Simulation summary

## triclinic Cd₂SnPbP₃Sb in P1
PET-MAD-S 1.6 (machine-learned potential) results
ΔH_f: -0.05 eV/atom

## monoclinic Zn₃Hg₃Se₄Te₂ in Cm
MACE-MPA-0 (machine-learned potential) results
ΔH_f: -0.40 eV/atom

## monoclinic Ru₂Cu₃Al₅ in C2/m
MACE-MPA-0 (machine-learned potential) results
ΔH_f: -0.39 eV/atom

## orthorhombic WIrCo₂ in Cmcm
DFT-HSE06 results
remark: doubtful: it includes the strain energy of another functional's geometry
ΔH_f: -0.04 eV/atom

## tetragonal MgNi₂Al in P4/mmm
DFT (LDA) results
remark: doubtful: it includes the strain energy of another functional's geometry
ΔH_f: -0.46 eV/atom

## LaBrI2 in P21/m
r²SCAN+D4 results
remark: doubtful: it includes the strain energy of another functional's geometry
ΔH_f: -2.19 eV/atom

## orthorhombic TiHf₆Zr₂ in Amm2
OFR2 results
ΔH_f: 0.05 eV/atom

## trigonal Ta₂NbWC₂ in P3m1
r²SCAN+SOC results
remark: doubtful: it includes the strain energy of another functional's geometry
ΔH_f: -0.54 eV/atom

## Lu2Cu2Co2As3P in C2
SOGGA results
remark: doubtful: it includes the strain energy of another functional's geometry
ΔH_f: -0.63 eV/atom

## hexagonal LaPdAs in P6₃/mmc
PET-OMAD-S (machine-learned potential) results
ΔH_f: -1.29 eV/atom

## tetragonal Zr₂Ti₂PdAu in I-4m2
rMS-RPBEl results
ΔH_f: -0.45 eV/atom

## trigonal Rb₃K₃Cd₆AsP₅ in P31m
DFT-r2SCAN results
ΔH_f: -0.47 eV/atom

## tetragonal Ru₂CoAl₃ in I4/mmm
DFT-HSE06 results
ΔH_f: -0.73 eV/atom

## tetragonal CoPt₄Ni₂Cu in P4mm
DFT-PBEsol results
ΔH_f: -0.10 eV/atom

## triclinic CuWO₄
DFT-r2SCAN results
remark: not the ground state
ΔH_f: -1.79 eV/atom
measured: formation enthalpy -1105 kJ/mol (298 K)

## monoclinic WMo₄Se₁₀ in Cm
r²SCAN+D3(BJ) results
ΔH_f: -0.72 eV/atom